{"formula": "B₂InMn₂", "sg": "Cmmm, No. 65", "xc": "r2SCAN meta-GGA", "volume [A^3/atom]": 10.3}
{"formula": "Al₅InN₄P₂", "sg": "R3, No. 146", "xc": "DFT (PBEsol)", "theoretical min. direct gap [eV]": 1.780}
{"formula": "AlSb", "sg": "P4₂/mnm, No. 136", "xc": "r2SCANh", "theoretical band-gap energy [eV]": 1.49, "experiment": "AlSb (sphalerite, F-43m): band gap = 1.6 eV (298 K)"}
{"formula": "MgCdGe2P3As", "sg": "P1", "xc": "WC", "theoretical band-gap energy [eV]": 1.00}